DFT results

| formula | case | theory | remark | thermochemical threshold energy at 0 K [eV] |
|---|---|---|---|---|
| gas-phase electron-impact dissociative ionization e + CrOCl<sub>4</sub> → CrOCl<sub>3</sub>⁺ + Cl + 2e | - | B2GP-PLYP-D3(BJ)//ωB97X-D3(BJ) | not checked against measurements; the double hybrid and the other functionals disagree | 8.70 |
| gas-phase dissociative ionization e⁻ + GeCl2(NMe2)2 → GeCl2(NMe2) + NMe2⁺ + 2 e⁻ | - | ωB97M-V//ωB97X-D3(BJ) | not checked against measurements; a ground state's spin is unsure; the ion is taken intact, though it has a lower isomer | 11.82 |
| electron-impact ion-pair formation from gas-phase Se(SiH<sub>3</sub>) giving SiH<sub>3</sub>⁺ + Se⁻ | - | CCSD(T)//ωB97X-D3(BJ) | not checked against measurements | 9.22 |
| F⁻ + Xe channel in DEA to gaseous XeF | - | PBE0-D3(BJ)//ωB97X-D3(BJ) | not checked against measurements | -2.84 |
| gas-phase dissociative ionization e⁻ + CH2NMe2 → NMe2 + CH2⁺ + 2 e⁻ | parent molecule: dimethylaminomethyl radical | B2GP-PLYP-D3(BJ)//ωB97X-D3(BJ) | not checked against measurements | 14.33 |
| reaction YI<sub>2</sub>(OH)(g) + e⁻ → YI<sub>2</sub>(g) + OH⁻(g) | - | CCSD(T)//ωB97X-D3(BJ) | not checked against measurements | 3.92 |
| ion-pair dissociation of gaseous Rh(NH<sub>2</sub>) into Rh⁺ and NH<sub>2</sub>⁻ by electron impact | - | B2GP-PLYP-D3(BJ)//ωB97X-D3(BJ) | not checked against measurements; an atom's spin-orbit lowering may be too small | 9.24 |
| the gas-phase dissociative electron attachment e⁻ + BF(OH)2 → B(OH)2⁻ + F | - | ωB97M-V//ωB97X-D3(BJ) | not checked against measurements | 6.70 |
| gas-phase dissociative ionization e⁻ + InF3(OMe2) → InF3 + Me2O⁺ + 2 e⁻ | - | ωB97M-V//ωB97X-D3(BJ) | not checked against measurements | 10.93 |
| the gas-phase dissociative ionization e⁻ + c-C5F8 → C5F7 (SMILES F[C]1C(F)=C(F)C(F)(F)C1(F)F) + F⁺ + 2 e⁻ | parent molecule: octafluorocyclopentene | ωB97M-V//ωB97X-D3(BJ) | - | 21.98 |
| gas-phase dissociative ionization e⁻ + GeH2(iBu) → GeH2⁺ (as loosely held pieces) + iBu + 2 e⁻ | - | r2SCAN-D4//ωB97X-D3(BJ) | not checked against measurements | 10.98 |
| gas-phase dissociative electron attachment e⁻ + SnH2(OMe2) → SnH(OMe2) + H⁻ | - | r2SCAN-D4//ωB97X-D3(BJ) | not checked against measurements | 2.00 |